DFT results

| formula | functional | result |
|---|---|---|
| cubic Cu3Au(100) on a cubic Mo(110) substrate | r2SCAN+rVV10 | interface separation energy 4.36 J m⁻²; shortest nearest-neighbor distance across the interface 2.56 Å; Φ(Cu3Au) − Φ(Mo) -0.166 eV |
| hexagonal Ru(10-11) on a cubic Cu(100) substrate, coincidence cell 2 | r2SCAN+rVV10 | interface separation energy 4.24 J m⁻²; shortest nearest-neighbor distance across the interface 2.47 Å; Φ(Ru) − Φ(Cu) 0.497 eV |